Task: estimate the DFT (PBEsol) result for a (010) film of ScPdAu$_{4}$ (around 9 Å in thickness, indices relative to the ordered structure's axes, outermost Au exchanged for Ag).
Answer: workfunction 4.5 eV

Q: What does r2SCAN meta-GGA give for P substituting for Sn (6-fold site) in a sheet of Sn2O3 (1 in 12)?
A: The calculated width of the largest electronic gap close to E$_{F}$ is 1.668 eV and the calculated HOMO-LUMO energy gap ΔE$_{HL}$ is 0.000 eV.

Task: estimate the HSE12 result for BiIn3Se6 (P21/m).
Answer: calculated band gap 2.1 eV

Q: What does r2SCAN meta-GGA give for a neutral Cd vacancy (site 1 of 6) in Cd6S4SeTe (P3m1) (36-atom cell) (remark: doubtful: the moment doesn't fit the electron count, so bands are partly filled on this k-mesh)?
A: The net μ$_{spin}$ per cell is 1.032 μ_B and the largest local magnetic moment (spin contribution) is 0.236 μ_B.

Task: estimate the r2SCAN+rVV10 result for Pb substituting for Al (site 1 of 2) in InGa5Al2As8 (R3m) (1 in 6) (remark: doubtful).
Answer: net μ$_{spin}$ per cell 0.375 μ_B and largest local magnetic moment (spin contribution) 0.043 μ_B

Task: estimate the r2SCAN+rVV10 result for Zn substituting for Ni (next to 4 Al and 8 Ni) in Ni5Al3 (Cmmm) (1 in 20).
Answer: DOS within ~0.4 eV of E$_{F}$ 0.464 states/eV per atom

Task: estimate the r2SCAN+SOC result for Cd substituting for Ga (site 3 of 4) in Ga4AlPSb4 (R3m) (1 in 12) (remark: doubtful: it includes the strain energy of another functional's geometry).
Answer: energy of substitution 0.8 eV

Task: estimate the N12 result for ordered Ta$_{0.5}$Nb$_{0.5}$W$_{2}$ (P$\bar{1}$, #2).
Answer: average volume per atom 16 Å³ per atom